Within r2SCAN+rVV10, rhombohedral RhSiSb (space group R-3m) is found to have a volume of 18.5 Å³ per atom.
Within r2SCAN+rVV10, AuScS2 (space group R-3m) is found to have a volume of 22.4 Å³ per atom.
monoclinic Y2MgO4 (space group P21/m) was studied in r2SCAN, where its volume equals 12.5 Å³ per atom.
tetragonal ThTe2 (space group P4212) was studied in r2SCAN+rVV10, where its volume equals 33.4 Å³ per atom.
Within r2SCAN+rVV10, AgInO(AsO4) (space group P-1) is found to have a volume of 12.7 Å³ per atom.
SrFeSi2O6 (space group C2221) was studied in r2SCAN+U, where its volume equals 14.1 Å³ per atom.
Within r2SCAN+rVV10, orthorhombic BiGaTiS5 (space group Pna21) is found to have a volume of 21.9 Å³ per atom.
Within r2SCAN, triclinic ScRhCu2 (space group P1) (treated as non-magnetic) is found to have a volume of 14.4 Å³ per atom.
Within r2SCAN, monoclinic Fe2SBr2 (space group C2) is found to have a volume of 22.1 Å³ per atom.
Within r2SCAN+rVV10, Mn4Fe3Sb3 (space group P-3m1) is found to have a volume of 17.6 Å³ per atom.
Within r2SCAN, orthorhombic TiNbSn2 (space group Pmm2) is found to have a volume of 20.3 Å³ per atom.
ScNbN2 (space group P63/mmc) was studied in r2SCAN, where its volume equals 10.8 Å³ per atom.
monoclinic Fe2GeSi (space group P21) was studied in r2SCAN, where its volume equals 11.9 Å³ per atom.
SiOF2 (space group Pnma) was studied in r2SCAN+rVV10, where its volume equals 12.7 Å³ per atom.
Within r2SCAN, trigonal Zn3WO5 (space group P3) is found to have a volume of 11.5 Å³ per atom.
Within r2SCAN, cubic MnIr3 (space group Pm-3m) is found to have a volume of 13.9 Å³ per atom.